the second transition state in the aqueous oxidation of the Si-C bond of Si(OH)2F-CH3 (a cluster model of a low-k organosilicate) by HO2⁻, 3 further explicit waters, etchant at 1 mol/L, multistep oxidation; at this point: C-O forms, Si-C breaks, O-O breaks and H transfer
functional: ωB97M-V/SMD//B3LYP-D4
remark: probably too high, as this functional overestimates saddles with a long O-O bond
Si-C Wiberg bond order (bond to the leaving group): 0.41
intrinsic atomic orbital charge on the central Si: 1.87 e
intrinsic atomic orbital charge on the leaving C: -0.75 e

first transition state in the aqueous cleavage of the Si-C bond of Si(OH)3-CH3 (a cluster model of a low-k organosilicate) by F⁻, 2 further explicit waters, etchant at 1 mol/L, associative path; at this point: Si-F forms
functional: ωB97M-V/SMD//B3LYP-D4
Si-C Wiberg bond order (bond to the leaving group): 0.78
intrinsic atomic orbital charge on the central Si: 1.82 e
intrinsic atomic orbital charge on the leaving C: -0.93 e
Si-F Wiberg bond order (forming bond): 0.21